First-principles data

* TiSn₃S₃Se₅ (Pm, No. 6), freestanding sheet, 1 ML: r²SCAN+rVV10 (remark: doubtful: it includes the strain energy of another functional's geometry) formation energy -0.6 eV/atom
* KMgSbBr₅Cl (P1, No. 1): HSE06 formation energy -1.4 eV/atom
* Ag₅Cu (Amm2, No. 38): r²SCAN formation energy 0.1 eV/atom
* YMoN3 (P21/m): optB86b-vdW (remark: doubtful: it includes the strain energy of another functional's geometry) formation energy -1.1 eV/atom
* NbMoS₄ (Cm, No. 8): LDA formation energy -1.2 eV/atom
* Ba₄ZnCuH₁₂ (Cmmm, No. 65): OFR2 (remark: doubtful: it includes the strain energy of another functional's geometry) formation energy -0.4 eV/atom
* Ti₃Cu₄Al₂ (P3̄m1, No. 164): r²SCAN formation energy -0.3 eV/atom
* YScZnIn (P4₂/mmc, No. 131): PET-OMat-S (machine-learned potential) formation energy -0.4 eV/atom
* Zn₃CuS₄ (P4̄3m, No. 215): LDA formation energy -0.7 eV/atom
* Ca₂Zn₃Al (Cm, No. 8): optB86b-vdW (remark: doubtful: it includes the strain energy of another functional's geometry) formation energy -0.3 eV/atom
* Pd₅Au₄Bi (P4/mmm, No. 123): GGA-PBEsol formation energy -0.1 eV/atom
* La₂Ni₂Ga (P4/mbm, No. 127): LDA (remark: doubtful: it includes the strain energy of another functional's geometry) formation energy -0.4 eV/atom
* AuSnBi₂ (Pmmn, No. 59): PBEsol+D3(BJ) (remark: doubtful: it includes the strain energy of another functional's geometry) formation energy 0.0 eV/atom
* CaPb3Ge2O8 (C2): GGA-PBEsol formation energy -1.7 eV/atom
* Cd₂Zn₃Hg₃S₆Se₂ (P1, No. 1): GGA-PBEsol formation energy -0.5 eV/atom
* Cs₃ReO₄ (I4̄2m, No. 121): MACE-MPA-0 (machine-learned potential) formation energy -1.8 eV/atom
* SrSiBi₂O₈ (P3̄, No. 147): WC formation energy -1.5 eV/atom
* Zr₃Pd₂In (P4/mmm, No. 123): GGA-PBEsol formation energy -0.5 eV/atom
* GaTaO₄ (Pbcn, No. 60): r²SCAN formation energy -2.7 eV/atom
* Zr₄NS (I4₁md, No. 109): r²SCAN formation energy -1.2 eV/atom
* RuGeSi (P4/nmm): PET-OMAD-S (machine-learned potential) formation energy -0.4 eV/atom
* TiW₂NbO₈ (Cmm2, No. 35): r²SCAN formation energy -2.5 eV/atom
* Cd5Se2STe2 (Imm2): HSE06 formation energy -0.7 eV/atom
* RbLiPbCl₆ (P312, No. 149): HSE06 formation energy -1.3 eV/atom